{"formula": "Rh₅WMg₄", "sg": "P4/mmm, No. 123", "xc": "r²SCAN", "second-order elastic constant C11 [GPa]": 197, "second-order elastic constant C12 [GPa]": 103, "second-order elastic constant C13 [GPa]": 127, "second-order elastic constant C33 [GPa]": 194, "second-order elastic constant C44 [GPa]": 95.8, "second-order elastic constant C66 [GPa]": 90.9}
{"formula": "LuNaP₂S₆", "sg": "P1̄, No. 2", "xc": "r²SCAN", "second-order elastic constant C24 [GPa]": -4.6, "second-order elastic constant C25 [GPa]": -0.5, "second-order elastic constant C26 [GPa]": -2.1, "second-order elastic constant C34 [GPa]": -6.2, "second-order elastic constant C35 [GPa]": -5.7, "second-order elastic constant C36 [GPa]": 2.9}
{"formula": "Zr3TiRh2", "sg": "P4mm", "xc": "r²SCAN", "second-order elastic constant C11 [GPa]": 217, "second-order elastic constant C12 [GPa]": 119, "second-order elastic constant C13 [GPa]": 115, "second-order elastic constant C33 [GPa]": 192, "second-order elastic constant C44 [GPa]": 66.6, "second-order elastic constant C66 [GPa]": 55.7}
{"formula": "Y3Mg3Pt2Cu", "sg": "P-62m", "xc": "r²SCAN", "second-order elastic constant C11 [GPa]": 111, "second-order elastic constant C12 [GPa]": 58.2, "second-order elastic constant C13 [GPa]": 71.9, "second-order elastic constant C33 [GPa]": 107, "second-order elastic constant C44 [GPa]": 34.9}
{"formula": "NiBa₂F₆", "sg": "P3̄m1, No. 164", "xc": "r²SCAN+U", "second-order elastic constant C11 [GPa]": 133, "second-order elastic constant C12 [GPa]": 52.6, "second-order elastic constant C13 [GPa]": 58.5, "second-order elastic constant C33 [GPa]": 124, "second-order elastic constant C44 [GPa]": 38.3, "second-order elastic constant C14 [GPa]": -4.6}
{"formula": "C₂H₁₀N₂O₆P₂Zn₂", "sg": "P2₁/c, No. 14", "xc": "r²SCAN+rVV10", "second-order elastic constant C44 [GPa]": 13.0, "second-order elastic constant C55 [GPa]": 27.3, "second-order elastic constant C66 [GPa]": 17.6, "second-order elastic constant C15 [GPa]": 11.6, "second-order elastic constant C25 [GPa]": 7.7, "second-order elastic constant C35 [GPa]": 20.5}
{"formula": "glaserite-type K₁.₅Na₀.₅MoO₄", "sg": "P3̄m1, No. 164", "xc": "r²SCAN", "second-order elastic constant C11 [GPa]": 54.3, "second-order elastic constant C12 [GPa]": 20.5, "second-order elastic constant C13 [GPa]": 12.8, "second-order elastic constant C33 [GPa]": 88.1, "second-order elastic constant C44 [GPa]": 10.9, "second-order elastic constant C14 [GPa]": -1.6}
{"formula": "NiSi₆₄", "sg": "R3̄m, No. 166", "xc": "r²SCAN", "second-order elastic constant C11 [GPa]": 197, "second-order elastic constant C12 [GPa]": 53.7, "second-order elastic constant C13 [GPa]": 43.1, "second-order elastic constant C33 [GPa]": 203, "second-order elastic constant C44 [GPa]": 60.4, "second-order elastic constant C14 [GPa]": -12.4}
{"formula": "Mn₅CoO₁₂", "sg": "C2/m, No. 12", "xc": "r²SCAN+U+rVV10", "second-order elastic constant C46 [GPa]": 5.3}
{"formula": "SrSnO3", "sg": "C2/c", "xc": "r²SCAN", "remark": "elastically unstable", "second-order elastic constant C46 [GPa]": 16.0}
{"formula": "Ru₂TaHf₃", "sg": "P4/mmm, No. 123", "xc": "r²SCAN", "second-order elastic constant C11 [GPa]": 342, "second-order elastic constant C12 [GPa]": 104, "second-order elastic constant C13 [GPa]": 119, "second-order elastic constant C33 [GPa]": 269, "second-order elastic constant C44 [GPa]": 92.5, "second-order elastic constant C66 [GPa]": 77.0}
{"formula": "Ca2TiIr4Si3", "sg": "P-4m2", "xc": "r²SCAN", "second-order elastic constant C11 [GPa]": 235, "second-order elastic constant C12 [GPa]": 131, "second-order elastic constant C13 [GPa]": 117, "second-order elastic constant C33 [GPa]": 236, "second-order elastic constant C44 [GPa]": 60.7, "second-order elastic constant C66 [GPa]": 103}
{"formula": "zavaritskite (BiOF)", "xc": "r²SCAN", "second-order elastic constant C11 [GPa]": 177, "second-order elastic constant C12 [GPa]": 76.3, "second-order elastic constant C13 [GPa]": 70.8, "second-order elastic constant C33 [GPa]": 131, "second-order elastic constant C44 [GPa]": 17.9, "second-order elastic constant C66 [GPa]": 59.3}
{"formula": "NaMoO₈P₂", "sg": "P2₁2₁2₁, No. 19", "xc": "r²SCAN+U", "second-order elastic constant C44 [GPa]": 30.0, "second-order elastic constant C55 [GPa]": 56.0, "second-order elastic constant C66 [GPa]": 10.5}
{"formula": "La3Ga2Al9", "sg": "Immm", "xc": "r²SCAN", "second-order elastic constant C11 [GPa]": 122, "second-order elastic constant C12 [GPa]": 44.9, "second-order elastic constant C13 [GPa]": 44.3, "second-order elastic constant C22 [GPa]": 122, "second-order elastic constant C23 [GPa]": 48.8, "second-order elastic constant C33 [GPa]": 119}
{"formula": "wurtz-stannite CdLi₂SiS₄", "xc": "r²SCAN", "second-order elastic constant C44 [GPa]": 16.1, "second-order elastic constant C55 [GPa]": 17.6, "second-order elastic constant C66 [GPa]": 16.1}
{"formula": "Ir₃Co₅", "sg": "C2/c, No. 15", "xc": "r²SCAN", "second-order elastic constant C11 [GPa]": 419, "second-order elastic constant C12 [GPa]": 161, "second-order elastic constant C13 [GPa]": 188, "second-order elastic constant C22 [GPa]": 411, "second-order elastic constant C23 [GPa]": 195, "second-order elastic constant C33 [GPa]": 397}
{"formula": "BiCu", "sg": "Pmma, No. 51", "xc": "r²SCAN+rVV10", "second-order elastic constant C11 [GPa]": 109, "second-order elastic constant C12 [GPa]": 70.1, "second-order elastic constant C13 [GPa]": 20.2, "second-order elastic constant C22 [GPa]": 110, "second-order elastic constant C23 [GPa]": 16.8, "second-order elastic constant C33 [GPa]": 52.8}
{"formula": "Zn₂ScGe₂", "sg": "Cmcm, No. 63", "xc": "r²SCAN", "second-order elastic constant C11 [GPa]": 178, "second-order elastic constant C12 [GPa]": 59.1, "second-order elastic constant C13 [GPa]": 47.2, "second-order elastic constant C22 [GPa]": 127, "second-order elastic constant C23 [GPa]": 57.0, "second-order elastic constant C33 [GPa]": 178}
{"formula": "VNb₂B₂", "sg": "P4/mbm, No. 127", "xc": "r²SCAN", "second-order elastic constant C11 [GPa]": 508, "second-order elastic constant C12 [GPa]": 124, "second-order elastic constant C13 [GPa]": 142, "second-order elastic constant C33 [GPa]": 479, "second-order elastic constant C44 [GPa]": 214, "second-order elastic constant C66 [GPa]": 173}
{"formula": "SrRhCu", "sg": "Imma", "xc": "r²SCAN", "second-order elastic constant C11 [GPa]": 117, "second-order elastic constant C12 [GPa]": 64.4, "second-order elastic constant C13 [GPa]": 74.5, "second-order elastic constant C22 [GPa]": 154, "second-order elastic constant C23 [GPa]": 70.0, "second-order elastic constant C33 [GPa]": 123}
{"formula": "ThCN", "sg": "C2/m", "xc": "r²SCAN", "second-order elastic constant C11 [GPa]": 219, "second-order elastic constant C12 [GPa]": 112, "second-order elastic constant C13 [GPa]": 82.8, "second-order elastic constant C22 [GPa]": 215, "second-order elastic constant C23 [GPa]": 56.5, "second-order elastic constant C33 [GPa]": 147}
{"formula": "ordered Ta₀.₅Nb₀.₅S₂", "sg": "Pm, No. 6", "xc": "r²SCAN+rVV10", "second-order elastic constant C44 [GPa]": 11.5, "second-order elastic constant C55 [GPa]": 11.3, "second-order elastic constant C66 [GPa]": 67.8, "second-order elastic constant C15 [GPa]": -2.5, "second-order elastic constant C25 [GPa]": 2.7, "second-order elastic constant C35 [GPa]": -0.1}
{"formula": "RhSbS₃", "sg": "Pnma, No. 62", "xc": "r²SCAN", "second-order elastic constant C11 [GPa]": 65.7, "second-order elastic constant C12 [GPa]": 39.5, "second-order elastic constant C13 [GPa]": 31.4, "second-order elastic constant C22 [GPa]": 155, "second-order elastic constant C23 [GPa]": 35.0, "second-order elastic constant C33 [GPa]": 83.4}
{"formula": "Rh₂Ni₃Fe", "sg": "C2/m, No. 12", "xc": "r²SCAN", "second-order elastic constant C44 [GPa]": 94.9, "second-order elastic constant C55 [GPa]": 75.2, "second-order elastic constant C66 [GPa]": 70.8, "second-order elastic constant C15 [GPa]": 15.3, "second-order elastic constant C25 [GPa]": -21.8, "second-order elastic constant C35 [GPa]": 10.8}
{"formula": "Pt₃Ni₂", "sg": "R3̄m, No. 166", "xc": "r²SCAN", "second-order elastic constant C11 [GPa]": 397, "second-order elastic constant C12 [GPa]": 172, "second-order elastic constant C13 [GPa]": 143, "second-order elastic constant C33 [GPa]": 370, "second-order elastic constant C44 [GPa]": 75.8, "second-order elastic constant C14 [GPa]": -24.4}
{"formula": "NaFe₂HP₂O₈", "sg": "P1̄, No. 2", "xc": "r²SCAN+U", "second-order elastic constant C24 [GPa]": 6.4, "second-order elastic constant C25 [GPa]": -1.0, "second-order elastic constant C26 [GPa]": 9.4, "second-order elastic constant C34 [GPa]": 1.2, "second-order elastic constant C35 [GPa]": -8.5, "second-order elastic constant C36 [GPa]": 1.4}
{"formula": "Ir₃NdB₂", "sg": "P6/mmm, No. 191", "xc": "r²SCAN", "second-order elastic constant C11 [GPa]": 457, "second-order elastic constant C12 [GPa]": 120, "second-order elastic constant C13 [GPa]": 224, "second-order elastic constant C33 [GPa]": 254, "second-order elastic constant C44 [GPa]": 133}
{"formula": "In₃Zn₃Hf₂", "sg": "Pmmm, No. 47", "xc": "r²SCAN", "second-order elastic constant C44 [GPa]": 65.9, "second-order elastic constant C55 [GPa]": 62.8, "second-order elastic constant C66 [GPa]": 66.2}
{"formula": "Mn₂CoBa₃O₉", "sg": "C2/m, No. 12", "xc": "r²SCAN+U", "second-order elastic constant C44 [GPa]": 48.1, "second-order elastic constant C55 [GPa]": 49.8, "second-order elastic constant C66 [GPa]": 72.3, "second-order elastic constant C15 [GPa]": -2.9, "second-order elastic constant C25 [GPa]": 2.1, "second-order elastic constant C35 [GPa]": 2.7}
{"formula": "TlKBr₄", "sg": "Pnna, No. 52", "xc": "r²SCAN+rVV10", "second-order elastic constant C44 [GPa]": 5.2, "second-order elastic constant C55 [GPa]": 3.4, "second-order elastic constant C66 [GPa]": 8.0}
{"formula": "CuZrSiAs", "sg": "P4/nmm, No. 129", "xc": "r²SCAN", "second-order elastic constant C11 [GPa]": 259, "second-order elastic constant C12 [GPa]": 78.6, "second-order elastic constant C13 [GPa]": 86.6, "second-order elastic constant C33 [GPa]": 187, "second-order elastic constant C44 [GPa]": 82.3, "second-order elastic constant C66 [GPa]": 105}